First-principles data

tetragonal Sr₂CaAsN in P4/mmm by r2SCAN+rVV10 and r2SCAN -> strongest IR peak position 313 cm⁻¹, IR intensity of the most intense mode 2619 km/mol, sum of infrared (IR) band intensities 5162 km/mol, highest polar longitudinal optical phonon frequency 424 cm⁻¹
trigonal HgGeS in P3m1 by r2SCAN+rVV10 and r2SCAN -> strongest IR peak position 247 cm⁻¹, IR intensity of the most intense mode 534 km/mol, sum of infrared (IR) band intensities 612 km/mol, highest polar longitudinal optical phonon frequency 386 cm⁻¹
orthorhombic BaZnOSe in Cmcm by r2SCAN -> strongest IR peak position 483 cm⁻¹, IR intensity of the most intense mode 428 km/mol, sum of infrared (IR) band intensities 1829 km/mol, highest polar longitudinal optical phonon frequency 625 cm⁻¹
Li2RuF6 in P42/mnm by r2SCAN and HSE06 -> strongest IR peak position 552 cm⁻¹, IR intensity of the most intense mode 865 km/mol, sum of infrared (IR) band intensities 3041 km/mol, highest polar longitudinal optical phonon frequency 674 cm⁻¹
orthorhombic La₄As₂O₃S₆ in Iba2 by r2SCAN -> strongest IR peak position 298 cm⁻¹, IR intensity of the most intense mode 1495 km/mol, sum of infrared (IR) band intensities 9346 km/mol, highest polar longitudinal optical phonon frequency 503 cm⁻¹
orthorhombic Mg₃MnTe₄ in Pmn2₁ by r2SCAN+rVV10 and HSE06 -> strongest IR peak position 236 cm⁻¹, IR intensity of the most intense mode 467 km/mol, sum of infrared (IR) band intensities 1861 km/mol, highest polar longitudinal optical phonon frequency 286 cm⁻¹
Sr2CaAl2P4 in C2/m by r2SCAN -> strongest IR peak position 319 cm⁻¹, IR intensity of the most intense mode 1049 km/mol, sum of infrared (IR) band intensities 5132 km/mol, highest polar longitudinal optical phonon frequency 477 cm⁻¹
monoclinic Ca₂MnNbO₆ in P2₁/c by r2SCAN+U and HSE06 -> strongest IR peak position 566 cm⁻¹, IR intensity of the most intense mode 1942 km/mol, sum of infrared (IR) band intensities 13626 km/mol, highest polar longitudinal optical phonon frequency 805 cm⁻¹
monoclinic Ba₂WO₃F₄ in Cc by r2SCAN -> strongest IR peak position 648 cm⁻¹, IR intensity of the most intense mode 1683 km/mol, sum of infrared (IR) band intensities 5625 km/mol, highest polar longitudinal optical phonon frequency 975 cm⁻¹
monoclinic DyNbO₄ in C2/c by r2SCAN -> strongest IR peak position 586 cm⁻¹, IR intensity of the most intense mode 1535 km/mol, sum of infrared (IR) band intensities 6440 km/mol, highest polar longitudinal optical phonon frequency 844 cm⁻¹
BaCaMgAs2 in Cmc21 by r2SCAN+rVV10 and r2SCAN -> strongest IR peak position 185 cm⁻¹, IR intensity of the most intense mode 401 km/mol, sum of infrared (IR) band intensities 1598 km/mol, highest polar longitudinal optical phonon frequency 310 cm⁻¹
Mg2MnO2(BO3) in Pbam by r2SCAN+U and HSE06 -> strongest IR peak position 1262 cm⁻¹, IR intensity of the most intense mode 1261 km/mol, sum of infrared (IR) band intensities 6780 km/mol, highest polar longitudinal optical phonon frequency 1371 cm⁻¹